the aqueous deprotonation step [Ge(C2O4)(OH)3(H2O)]⁻ → [Ge(C2O4)(OH)4]²⁻ + H⁺ (ligand, in any protonation state: oxalate) was studied in PBE0-D3(BJ)/SMD//B3LYP-D4 with no outer waters and a literature proton hydration energy (remark: the same calculation in ωB97M-V/SMD missed its lab check; the method's mean absolute error on like measurements is 4.1 log units), where its pK_a at 25 °C equals 8.3.